Simulation summary

Zn4AtI7 in Cm
functional: r2SCAN meta-GGA
remark: doubtful
m_h* (harmonic average over directions): 0.716 m0

cubic neon in Im-3m, No. 229
functional: TASK
remark: doubtful
m_h* (harmonic average over directions): 5.483 m0

monoclinic Cd2Zn4S2TeSe3 in Cm, No. 8
functional: DFT (PBEsol)
m_h* (harmonic average over directions): 0.231 m0

C8H9IN2O3 in P-1
functional: DFT-LDA
m_h* (harmonic average over directions): 3.958 m0

triclinic C8H12S4 in P-1, No. 2, at 0.5 GPa
functional: DFT-LDA
m_h* (harmonic average over directions): 1.925 m0

orthorhombic BeMg2SeTe2 in Imm2, No. 44
functional: DFT (PBEsol)
m_h* (harmonic average over directions): 0.660 m0

trigonal GeBi2Sb2Te7 in P-3m1, No. 164
functional: TASK
m_h* (harmonic average over directions): 0.112 m0

C3H6N6O5 in P21/c
functional: optB88-vdW
remark: doubtful
m_h* (harmonic average over directions): 7.878 m0

orthorhombic CH3Cl3Sn in Pnma, No. 62, at 6 GPa
functional: r2SCAN+D3(BJ)
remark: doubtful
m_h* (harmonic average over directions): 1.200 m0

tetragonal copper manganese chloride (Cu2MnCl4) in I-4, No. 82
functional: r2SCAN meta-GGA
m_h* (harmonic average over directions): 1.955 m0
largest on-site spin moment: 4.427 μB

monoclinic C10H4F3NO2S in P2_1/c, No. 14
functional: LAK
remark: doubtful
m_h* (harmonic average over directions): 4.924 m0

Pb4CdS4Te in I4/m
functional: DFT (PBEsol)
remark: doubtful
m_h* (harmonic average over directions): 0.386 m0

monoclinic C8H18N2O4 in C2/m, No. 12
functional: sX-LDA
remark: doubtful
m_h* (harmonic average over directions): 3.428 m0

tetragonal lithium zinc oxide (Li10Zn4O9) in P4_2/nmc, No. 137
functional: r2SCAN meta-GGA
m_h* (harmonic average over directions): 2.063 m0

defect chalcopyrite mercury selenogallate, +3% uniaxial strain along [001], other dimensions held
functional: AM05
m_h* (harmonic average over directions): 0.254 m0

trigonal Pb6Se5Te in P-3m1, No. 164
functional: vdW-DF-cx
remark: doubtful
m_h* (harmonic average over directions): 0.127 m0

rhombohedral indium gallium aluminum phosphide (InGaAl3P5) in R3m, No. 160, +3.6% biaxial strain in the (0001) plane
functional: DFT-LDA
m_h* (harmonic average over directions): 0.270 m0

HfTa2WO10 in P4, at 10 GPa
functional: AM05
remark: doubtful
m_h* (harmonic average over directions): 0.579 m0

tetragonal rubidium lithium gold hydride (Rb2LiAuH6) in I4/mmm, No. 139, +0.5% uniaxial strain along [100]
functional: HSE06 hybrid DFT
remark: doubtful
m_h* (harmonic average over directions): 0.863 m0

BiAs7S12 in Pm
functional: rVV10
m_h* (harmonic average over directions): 1.147 m0

hexagonal zinc telluride in P6_422, No. 181, -2% biaxial strain in the (10-10) plane
functional: DFT (PBEsol)
m_h* (harmonic average over directions): 0.099 m0
strain-induced change in total energy: 7.742 meV/atom
average in-plane stress (tensile positive): -2.228 GPa
measured: unstrained ZnTe (zincblende, F-43m): hole mass 0.65 m_e (300 K)

FrK2AgAu2Sb2 in C2/m
functional: TASK
m_h* (harmonic average over directions): 0.507 m0
median optical transition energy: 3.953 eV

cubic K2HfPoO6 in Fm-3m, No. 225
functional: DFT (PBEsol)
remark: doubtful
m_h* (harmonic average over directions): 1.388 m0

trigonal magnesium cadmium sulfide (MgCdS2) in P3m1, No. 156, -1% biaxial strain in the (10-10) plane
functional: DFT (PBEsol)
m_h* (harmonic average over directions): 0.519 m0
strain-induced change in total energy: 1.178 meV/atom
average in-plane stress (tensile positive): -0.765 GPa

BSe in R-3m, at 3 GPa
functional: rev-vdW-DF2
m_h* (harmonic average over directions): 0.462 m0

orthorhombic Cs2CdSnTeSe3 in Cmm2, No. 35
functional: DFT (PBEsol)
m_h* (harmonic average over directions): 0.517 m0
relative energy vs. Cm ordering: -0.716 meV/atom

monoclinic cadmium manganese sulfide (CdMnS2) in Cm, No. 8, -0.5% biaxial strain in the (100) plane
functional: DFT (PBEsol)
remark: doubtful
m_h* (harmonic average over directions): 0.850 m0

tetragonal magnesium sodium tin selenide (MgNa2SnSe4) in I-4, No. 82, on the lattice of MgAg2SnSe4
functional: HSE06 hybrid DFT
remark: doubtful
m_h* (harmonic average over directions): 0.683 m0

hexagonal magnesium aluminum gallium oxide (Mg4AlGaO7) in P6_3/mmc, No. 194
functional: MGGAC
m_h* (harmonic average over directions): 5.848 m0

trigonal RbPtO6I in P-31c, No. 163
functional: r2SCAN meta-GGA
remark: doubtful
m_h* (harmonic average over directions): 5.942 m0

Cd6S2Se3Te in Cm
functional: DFT-LDA
remark: doubtful: the gap is so narrow that the bands may be inverted
m_h* (harmonic average over directions): 0.119 m0

monoclinic gallium aluminum phosphide (Ga2AlP3) in Cm, No. 8, -1% biaxial strain in the (010) plane
functional: WC
m_h* (harmonic average over directions): 0.327 m0